Computed values

DFT-PBEsol run on intermetallic MgSc2Pt2 in P4/mbm, tetragonal, (100)-oriented surface, 14.9 Å film (remark: doubtful) finished: density of states within about 0.2 eV of the Fermi level = 0.832 states/eV per atom
HISS run on Ni2PtF8 (nickel platinum fluoride) in C2/m, monoclinic (remark: not the ground state) finished: net moment = 0.36 μB/atom